Calculated properties

Hf2Se3S, sheet by DFT (PBEsol) => calculated electronic band gap 0.47 eV
rock-salt TaC (Fm-3m), V_Ta^0 center, 32-atom cell, Ta-rich growth conditions by DFT (r2SCAN) (remark: doubtful) => formation energy E_f 3.58 eV